Q: What does binary-encounter-Bethe (BEB) theory on Hartree-Fock orbitals with an ωB97M-V threshold give for gaseous IrOBr2 (name: dibromooxoiridium) (remark: not checked against measurements; its ionization threshold is unsure; Hartree-Fock's electronic state may differ from DFT's)?
A: The total ionisation cross section σ_ion for 10 eV electrons is 0.0226 Å², the total ionisation cross section σ_ion for 12 eV electrons is 0.248 Å², the total ionisation cross section σ_ion for 15 eV electrons is 1.73 Å², the total ionisation cross section σ_ion for 20 eV electrons is 4.74 Å², the total ionisation cross section σ_ion for 30 eV electrons is 8.85 Å² and the total ionisation cross section σ_ion for 50 eV electrons is 12.2 Å².

Q: What does binary-encounter-Bethe (BEB) theory on Hartree-Fock orbitals with an ωB97M-V threshold give for gaseous WCl4(NH2) (name: amidotetrachlorotungsten) (remark: not checked against measurements; Hartree-Fock's electronic state may differ from DFT's)?
A: The total ionisation cross section σ_ion for 10 eV electrons is 0.100 Å², the total ionisation cross section σ_ion for 12 eV electrons is 0.266 Å², the total ionisation cross section σ_ion for 15 eV electrons is 1.91 Å², the total ionisation cross section σ_ion for 20 eV electrons is 6.26 Å², the total ionisation cross section σ_ion for 30 eV electrons is 12.3 Å² and the total ionisation cross section σ_ion for 50 eV electrons is 17.2 Å².